monoclinic GaLuO$_{3}$ [C2/m, no. 12] was studied in DFT-PBE, where its CBM effective mass equals 0.34 m₀.

tetragonal SnBaO$_{2}$ [P4mm, no. 99] was studied in SCAN, where its CBM effective mass equals 0.50 m₀.

Within DFT (LDA), orthorhombic Hf$_{3}$SiO$_{8}$ [Immm, no. 71] ((100) plane strained biaxially by -2.25%) is found to have a CBM effective mass of 0.91 m₀.

Y2ScAlO6 [P-6m2] (at 9 GPa) was studied in DFT-PBEsol, where its CBM effective mass equals 0.84 m₀.

trigonal CdH$_{2}$O$_{2}$ [P$\bar{3}$m1, no. 164] (+4.5% [11$\bar{2}$0] uniaxial strain) was studied in rev-vdW-DF2, where its CBM effective mass equals 0.31 m₀.

Within DFT-PBE, PbAl2ZrO6 [P4/mmm] (on the lattice of BaAl2ZrO6) is found to have a CBM effective mass of 0.70 m₀.

Within DFT-r2SCAN, CuPt-ordered AlGaAs$_{2}$ [R3m, no. 160] (+1.5% [0001] uniaxial strain) is found to have a CBM effective mass of 0.08 m₀.

Within DFT-PBEsol, MgCd2ZnTe4 [I-4] is found to have a CBM effective mass of 0.09 m₀.